We ran PBEsol on the band of the torsion of CH3 bonded to C (mixed with the skeletal bend at N bonded to two C and Hf; 2 modes per cell) at the reacting site after the step O-H* + Hf(NEt2)4 → O-Hf(NEt2)3* + HNEt2 on Q³ α-cristobalite SiO2(101) surface (4.9 SiOH nm⁻²) (cell covering 1.6 square nanometres) (remark: not checked against measurements; the product may have lower forms; less sure, as it couples to atoms that were held) and found that its IR intensity per cell with the field normal to the surface is 0.3 km/mol.
When a bilayer of WSiGeN4 (N-Si-N-W-N-Ge-N from the bottom) in AbBcBbA CaAbAaC stacking (sites labeled bottom to top, uppercase for anions and lowercase for cations) is calculated with r2SCAN+rVV10, the interlayer gap Δz between the interfacial atomic planes is 2.909 Å, the rigid-layer shear mode frequency is 16.2 cm⁻¹ and the rigid-layer breathing mode frequency is 26.8 cm⁻¹.
We ran r2SCAN+rVV10 on the etch step (*Ge)2(*GeH)GeBr + HF(g) → (*Ge)2GeBrF + *GeH2 (HF breaking the Ge-Ge dimer bond) on Ge(100)-(2×1), with one H on each dimer atom (1.28 nm² cell) and found that its Ge-F distance at the transition state (a bond that the reaction forms) is 2.21 Å, its Ge-H distance at the transition state (a bond that the reaction forms) is 2.00 Å, its fluorine–hydrogen separation in the transition state for the bond that breaks is 1.02 Å and its TS bond distance of the Ge–Ge bond cleaved in the reaction is 3.31 Å.
When gaseous InCl(OH) (name: chloro(hydroxo)indium) is calculated with binary-encounter-Bethe (BEB) theory on G0W0 levels//ωB97X-D3(BJ) (remark: this method missed its lab check), the total electron-impact ionization cross section at the peak is 9.86 Å².